r2SCAN-D4//ωB97X-D3(BJ) predicts that the gas-phase dissociative electron attachment e⁻ + RuCp(dmpd) → RuCp⁻ + dmpd (dmpd: 2,4-dimethylpentadienyl) (remark: not checked against measurements; the double hybrid and the other functionals disagree; a ground state's spin is unsure) has an E_th (thermochemical, 0 K) of 4.38 eV.

r2SCAN+rVV10 predicts that monoclinic P21/c Hf0.5Zr0.5O2 doped with 6.25% Ti on the cation sites (polar-phase (111) in-plane lattice, ε_∥ = -1%, this phase in its lowest-energy epitaxial orientation, single quasirandom Hf15Zr15Ti2O64 supercell) (remark: the monoclinic phase is strongly distorted) has an average Bader charge of Ti of 2.36 e, an average Bader charge of Hf of 2.73 e, an average Bader charge of Zr of 2.69 e and an average Bader charge of O of -1.34 e.

RPBE//r2SCAN+rVV10 predicts that the reaction O-Hf(C5H5)(NMe2)2* + H2O2 → O-Hf(C5H5)(NMe2)(OOH)* + HNMe2 (co-reactant's ligand exchange; following O-H* + HfCp(NMe2)3 → O-Hf(C5H5)(NMe2)2* + HNMe2; the grafted Hf is bonded to one O of the surface) on hydroxylated (101) surface of α-cristobalite SiO2, 4.9 OH nm⁻², all single silanols (1.63 nm² surface cell) (remark: r2SCAN+rVV10 missed its lab check on barriers; a barrierless path may exist) has an activation barrier relative to the adsorbed state of 0.71 eV, a TS energy vs. separated reactants of 0.47 eV, a reverse barrier from the adsorbed products of 0.88 eV and an overall kinetic barrier for reaction and desorption (largest cumulative climb between any state and a later one) of 0.71 eV.

non-spin-polarized r2SCAN+rVV10//rev-vdW-DF2 predicts that the dissociation of adsorbed CF3 into adsorbed CF2 and F on Ir(111) (remark: the same calculation in rev-vdW-DF2 missed its lab check; these minima needn't be the lowest) has a forward reaction barrier relative to the local minimum directly before the TS of 0.285 eV and a reverse E_a from the product-side minimum next to the TS of 0.252 eV.

DFT-LDA predicts that perovskite SrTiO3 with 1 Al and 1 Ta both substituting for Ti per 8 formula units (most favorable arrangement found, cell and ions relaxed, space group Pm, pseudo-cubic axes with a ≤ b ≤ c, monodomain fixed-strain response at 0 K) (remark: the same calculation in r2SCAN+rVV10 missed its lab check; functionals disagree over twofold along one direction; the cell is polar, so this may be a frozen ferroelectric's response; omits the quantum motion that keeps real SrTiO3 non-polar) has a smallest eigenvalue of the static dielectric tensor of 131, a second-largest eigenvalue of the total (electronic + ionic) dielectric tensor of 156 and a largest principal static dielectric constant of 184.

ωB97M-V//ωB97X-D3(BJ) predicts that the removal of one neutral bromine atom from a free, rearranged SnOBr⁺ ion to leave SnO⁺ (remark: not checked against measurements) has a 0 K dissociation energy of 2.57 eV.

r2SCAN+rVV10 predicts that the reaction Ru* + Hacac(g) → Ru(acac)* + 0.5 H2(g) at the added Ru atom (originally bonded to 3 Ru) on Ru(0001) with an adatom (1.57 nm² cell) (remark: not checked against measurements; its electronic state is in doubt) has a reaction energy of ligand uptake of -1.86 eV.

rev-vdW-DF2 gives CH2CHCCH on the (110) surface of molybdenum (remark: this method missed its lab check) an adsorption energy E_ads (negative = bound) of -4.90 eV and a formation energy ΔE_f with respect to gaseous CH4 and H2 of 2.00 eV.

r2SCAN-D4//ωB97X-D3(BJ) predicts that Cl⁻ formation from gaseous CH2ClCH2Cl by electron-induced ion-pair dissociation, leaving a rearranged CH2ClCH2⁺ fragment (parent molecule: 1,2-dichloroethane) (remark: not checked against measurements) has an E_th (thermochemical, 0 K) of 7.51 eV.

rev-vdW-DF2 predicts that the transition state for diffusion of H into the Cu(110) surface (1.8 H atoms/nm², between its most stable site up to 2.15 Å deep and that 2.15 to 4.3 Å deep) has a largest host-lattice atomic displacement u_max of 0.17 Å and an energy cost of distorting the host lattice of 0.21 eV.

ωB97M-V/SMD//B3LYP-D4 with 12 explicit outer waters and a learned potential's vibrations gives the aqueous conversion of [Ce(H2PO4)(H2O)7]²⁺ (square antiprismatic, doublet, ligand bound by 1 phosphoryl O, protonated at phosphoryl O ×2) to [Ce(H2PO4)(H2O)8]²⁺ (capped square antiprismatic, doublet, ligand bound by 1 phosphoryl O, protonated at phosphoryl O ×2) (balanced by liquid water; ligand, in any protonation state: phosphate) (remark: not checked against measurements; unsure by about 10 kJ/mol) a standard free energy change ΔG° at 25 °C of 21.0 kJ/mol.

harmonic transition-state theory on r2SCAN+rVV10//rev-vdW-DF2 predicts that breakdown of Al(CH3)3Cl already adsorbed on Al/Co-terminated CoAl(110) into Al(CH3)2Cl* and CH3* (remark: the same calculation in rev-vdW-DF2 missed its lab check on barriers; no saddle, as the path falls straight to the products; the slab's lower magnetic state isn't used; further bonds break past the saddle) has a log10 k_fwd (s⁻¹) at 200 °C of 9.8, a log10 k_fwd (s⁻¹) at 300 °C of 9.8, a log10 k_fwd (s⁻¹) at 400 °C of 9.9 and a log10 of the reverse rate constant in s⁻¹ at 300 °C, per site at unit coverages of 0.1.